Computed values

r²SCAN with semicore states run on InGaZnO4 with an amorphous structure, O atom (bonded to 2 In, 1 Ga and 1 Zn at 1.93 to 2.27 Å) (the higher in coupling of 2 such), undefected host, quenched structure no. 6 (remark: such values missed their lab check; a learned potential made the glass) finished: C_Q(¹⁷O) = 1.91 MHz